orthorhombic NdRhIn$_2$ in Cmcm
functional: r2SCAN+rVV10
shear modulus μ: 31 GPa
tensile modulus: 84 GPa